We ran r²SCAN on Y3InP3N (P4/mmm) (remark: doubtful: the cell and its end members may not have kept one structure) and found that its energy of mixing from Y3InN4 and Y3InP4 in the Pm-3m structure is 236.4 meV/atom.